Computed values

LaSnBi (P4/nmm, #129) | DFT (r2SCAN) | net magnetic moment 0.00 μB per atom
hexagonal Dy(0001)/hexagonal WS2(0001) stack | r²SCAN+rVV10 (remark: this method failed a lab check: work of separation) | work of separation 1.48 J/m²